First-principles data

* CsAg2YBr6 (R3): r2SCAN+rVV10 conduction-band effective mass 0.35 m_0